Task: estimate the PBEsol on r2SCAN geometries result for an extra Re atom in amorphous Ta4N5 (relaxed from the largest voids, mean over sites) (remark: not checked against measurements; a learned potential made the glass; the glass settled further at some sites).
Answer: solution energy (against bulk Re) 1.46 eV

Q: What does PBE0-D3(BJ) on r2SCAN+rVV10 geometries give for one N2 molecule in a-SiBCN containing 8 at.% H (Si28B24N54C8H10 cell) (most favorable site in one cell, center to nearest glass atom 3.14 Å before insertion, shortest contact after insertion 2.78 Å for N–H) (remark: not checked against measurements; the glass is a bond-switching model; for the intact gas, which may also react with the glass)?
A: The solution energy (from the free gas, negative if bound) is -0.36 eV.

Task: estimate the HSE06 on r2SCAN geometries result for an extra Cu atom in hydrogenated amorphous carbon (a-C:H) with 36% H (charge 0, mean over cells' lowest sites) (remark: not checked against measurements; the glass is a bond-switching model; the glass settled further in some cells).
Answer: solution energy (against a free Cu atom) -1.34 eV

Q: What does PBE0-D3(BJ) on r2SCAN+rVV10 geometries give for one He atom in a-SiO2 with a low mass density (most favorable site in one cell, center to nearest glass atom 3.04 Å before insertion, shortest contact after insertion 3.04 Å for He–O) (remark: not checked against measurements; the glass is a bond-switching model)?
A: The solution energy (from the free gas, negative if bound) is -0.05 eV.

Task: estimate the r2SCAN result for Cd dissolved interstitially in low-k organosilicate glass (SiCOH) with two CH3 groups for every three Si (charge state 0, ground-state site in each structural model, averaged over models) (remark: not checked against measurements; the glass is a bond-switching model).
Answer: solution energy (against bulk Cd) 1.03 eV and solution energy (against a free Cd atom) -0.04 eV

Q: What does RPBE on r2SCAN geometries give for interstitial Ag in amorphous Hf41Si11N48 (starting positions at the largest voids, after relaxation, mean over sites) (remark: not checked against measurements; a learned potential made the glass)?
A: The solution energy (against bulk Ag) is 1.16 eV.

Task: estimate the r2SCAN result for an extra Pd atom in amorphous TiN (relaxed from the largest voids, mean over sites) (remark: not checked against measurements; a learned potential made the glass; the glass settled further at some sites).
Answer: solution energy (against bulk Pd) 0.06 eV

Task: estimate the optB86b-vdW on r2SCAN geometries result for Ni on the Co site (NiCo) in cobalt disilicide (CoSi2) [Fm-3m] (rich limits from the elemental reference phases or the onset of spontaneous vacancy formation, neglecting secondary compound phases) (remark: not checked against measurements).
Answer: solution energy (Co-rich, Ni from bulk Ni) 0.01 eV and solution energy (Si-rich, Ni from bulk Ni) -1.34 eV